Within r2SCAN, La2CoInGa (P4/mmm) is found to have a Vzz(Ga) of -20.7 ×10²¹ V/m², a ηQ(Ga) of 0.00, an absolute value of the nuclear quadrupole coupling constant of gallium of 85.7 MHz and a highest nuclear quadrupole resonance frequency of gallium of 42.8 MHz. La3ZnIn3 (C2/m) was studied in r2SCAN, where its 5d orbital population per La atom (occupied states) equals 2.1, its La 5d-band center vs. EF (occupied states) equals -1.51 eV, its 4f orbital population per La atom (occupied states) equals 0.1, its La 4f-band center vs. EF (occupied states) equals -0.94 eV, its 3d orbital population per Zn atom (occupied states) equals 9.9 and its Zn 3d-band center vs. EF (occupied states) equals -7.20 eV. Sm3Co6Sn5 (Immm) was studied in r2SCAN, where its cell volume per atom equals 19.1 Å3/atom. triplite lithium copper fluorosulfate was studied in r2SCAN, where its electron effective mass along the b axis equals 12 m_0. silicon(IV) sulfide (P21/c) was studied in r2SCAN + spin-orbit coupling, where its energy separation of the spin-split valence bands equals 0.00 meV, its valence-band linear Rashba/Dresselhaus spin-splitting coefficient equals 0.00 eV Å, its conduction-band spin splitting equals 0.00 meV and its spin-splitting coefficient αCB equals 0.00 eV Å. Within r2SCAN+U+rVV10 shifted to the HSE06 gap, CsUVCl6 (P312) is found to have a direct absorption onset at α = 1 μm⁻¹ of 3.13 eV, a calculated absorption onset energy minus bandgap of 0.01 eV, a direct absorption onset at α = 10 μm⁻¹ of 3.74 eV, a direct contribution to the absorption coefficient at 589 nm of 0.00 per μm and an ideal solar cell efficiency for a 0.5 μm thick absorber with direct absorption only of 2.5 %. CrNi3Pt (C2/m) was studied in r2SCAN, where its magnitude of the Cr spin magnetic moment with spin-orbit coupling equals 2.69 Bohr magnetons, its magnitude of the Pt spin magnetic moment with spin-orbit coupling equals 0.15 Bohr magnetons and its total spin magnetic moment with spin-orbit coupling equals 2.11 μB per formula unit. Ti4C2BiAs (P-6m2) was studied in r2SCAN, where its cell volume per atom equals 14.6 Å3/atom.